Simulation summary

| Formula | Space group | Method | Result |
|---|---|---|---|
| CaSeO4 | I41/a | r2SCAN | effective mass of electrons in the (001) plane 0.55 m0; effective mass of electrons along the crystallographic c axis 0.62 m0 |
| Mg2MnSc3S8 | C2/m | r2SCAN | m(Mn) 3.76 μB |
| KAuTe | Pmma | r2SCAN+rVV10 | zz component of the K electric-field-gradient tensor in its principal axis system 0.93 ×10²¹ V/m²; EFG asymmetry parameter η at the K site 0.43; K quadrupolar coupling constant C_Q (absolute value) 1.35 MHz; frequency of the uppermost K NQR line 0.696 MHz; zz component of the Te electric-field-gradient tensor in its principal axis system -38.5 ×10²¹ V/m²; EFG asymmetry parameter η at the Te site 0.60 |
| Nb2FeAu | P4/mmm | r2SCAN | size of the spin moment per iron atom with spin-orbit interaction included 2.10 μB |
| Ta3TeI7 | P6_3mc | r2SCAN+rVV10 | average Bader charge of Ta 1.27 e; average Bader charge of Te -0.53 e; average Bader charge of I -0.47 e |
| Ti3GaC | P4/mbm | r2SCAN | formation enthalpy -0.71 eV atom⁻¹ |
| ordered Hg0.5Cd0.5Se | Pmn2_1 | GW (G₀W₀@HSE06) | calculated E_gap 0.84 eV |
| EuNiIO6 | P312 | r2SCAN | calculated E_gap 0.00 eV |
| Y2Te3 | P-1 | r2SCAN+rVV10 shifted to the HSE06 gap | refractive index extrapolated to infinite wavelength 2.83; optical permittivity ε_opt 7.99; refractive index at 589 nm 3.54; Δn (long-wavelength limit) 0.051; optical anisotropy Δn (589 nm) 0.115; direct optical absorption onset E_onset at 1 μm⁻¹ 2.12 eV |
| AlOF | P2_1/c | r2SCAN | m_e* 0.47 m0 |
| Sc6NiPd5 | Immm | r2SCAN | elastic shear modulus 41.4 GPa; elastic modulus (E) 111 GPa; Poisson coefficient 0.35; crystallographic density D_x 6.80 g/cm3; bulk modulus 120 GPa; elastic anisotropy index Aᵁ 0.04 |
| CoRhTiSe4 | Cm | r2SCAN shifted to the HSE06 gap | index of refraction at 589 nm for light polarized perpendicular to the ab-plane 3.71; index of refraction for a-polarized light (589 nm) 4.13; b-axis refractive index at 589 nm 4.31 |